monoclinic Li2V2P3O12 by r2SCAN+U => avg. Bader vol. (Li) 3.2 Å3, avg. Bader vol. (V) 7.4 Å3, avg. Bader vol. (P) 2.8 Å3, avg. Bader vol. (O) 15.8 Å3
Ca2VPt4Ge3 (P-4m2) by r2SCAN meta-GGA => avg. Bader vol. (Ca) 13.2 Å3, avg. Bader vol. (V) 11.6 Å3, avg. Bader vol. (Pt) 24.1 Å3, avg. Bader vol. (Ge) 16.5 Å3
VP2O7 (Fdd2) by r2SCAN+U => avg. Bader vol. (V) 7.7 Å3, avg. Bader vol. (P) 2.8 Å3, avg. Bader vol. (O) 16.4 Å3
TaNb2Mo (P4/mmm) by r2SCAN meta-GGA => avg. Bader vol. (Ta) 18.6 Å3, avg. Bader vol. (Nb) 16.1 Å3, avg. Bader vol. (Mo) 18.4 Å3
Ga4Ir2YLa (Amm2) by r2SCAN meta-GGA => avg. Bader vol. (La) 20.9 Å3, avg. Bader vol. (Y) 15.8 Å3, avg. Bader vol. (Ir) 24.5 Å3, avg. Bader vol. (Ga) 17.3 Å3
HfRh2Pt8 (C2/m) by r2SCAN meta-GGA => avg. Bader vol. (Hf) 10.9 Å3, avg. Bader vol. (Rh) 13.9 Å3, avg. Bader vol. (Pt) 16.3 Å3
Heusler SnCo2Sc by r2SCAN meta-GGA => avg. Bader vol. (Sc) 10.1 Å3, avg. Bader vol. (Co) 15.2 Å3, avg. Bader vol. (Sn) 19.5 Å3
Sr2Pa2O5Se2 (I4/mmm) by r2SCAN meta-GGA => avg. Bader vol. (Sr) 17.9 Å3, avg. Bader vol. (Pa) 17.2 Å3, avg. Bader vol. (O) 17.6 Å3, avg. Bader vol. (Se) 34.0 Å3
Ag2Au3Zn6 (Cmmm) by r2SCAN meta-GGA => avg. Bader vol. (Ag) 16.7 Å3, avg. Bader vol. (Au) 21.4 Å3, avg. Bader vol. (Zn) 13.4 Å3
V3CrMgS8 (R3m) by r2SCAN meta-GGA => avg. Bader vol. (Mg) 6.1 Å3, avg. Bader vol. (Cr) 9.8 Å3, avg. Bader vol. (V) 9.2 Å3, avg. Bader vol. (S) 25.0 Å3
PbCs4Ge3Br12 (Im-3m) by r2SCAN+rVV10 => avg. Bader vol. (Cs) 40.7 Å3, avg. Bader vol. (Pb) 23.0 Å3, avg. Bader vol. (Ge) 17.0 Å3, avg. Bader vol. (Br) 38.6 Å3
Hg4Pt (Im-3m) by r2SCAN meta-GGA => avg. Bader vol. (Pt) 19.9 Å3, avg. Bader vol. (Hg) 26.0 Å3